{"compound": "LiZn2ScS4", "space_group": "R-3m, no. 166", "method": "derived from r2SCAN and from the RPA on formation and cohesion (on r2SCAN's orbitals)", "heat of formation per volume by the RPA [kJ/cm³]": 12.42}
{"compound": "ScZnPS", "space_group": "P3m1, no. 156", "method": "derived from r2SCAN+rVV10 and from the RPA on formation and cohesion (on r2SCAN's orbitals)", "heat of formation per volume by the RPA [kJ/cm³]": 10.79}
{"compound": "Rh6BeAl5", "space_group": "P4/mmm, no. 123", "method": "derived from r2SCAN and from the RPA on formation and cohesion (on r2SCAN's orbitals)", "heat of formation per volume by the RPA [kJ/cm³]": 13.16}
{"compound": "MgZnS2", "space_group": "I-42d", "method": "derived from r2SCAN+rVV10 and from the RPA on formation and cohesion (on r2SCAN's orbitals)", "heat of formation per volume by the RPA [kJ/cm³]": 10.44}